Computed values

bare β-Si3N4(0001), Co atom (bonded to 4 C and Co, and to N and Si of the surface) of intact adsorbed dicobalt hexacarbonyl tert-butylacetylene, coverage 0.67 per nm² / r2SCAN+rVV10 (remark: the surface is metastable, as it has a lower form; partly dissociated, with a bond stretched by over 18%; at best metastable, as a reacted form is lower; a bond of the surface opens) / shortest bond length Co-C 1.71 Å / longest bond length Co-C 2.31 Å / bond length Co-Co 2.60 Å / bond length Co-N (to the surface) 2.14 Å / bond length Co-Si (to the surface) 2.22 Å / height above the adsorbate-free surface's top heavy atom 1.2 Å